* InBaI2Cl [P-6m2, #187]: r2SCANh net magnetic moment μ 0.00 μB per atom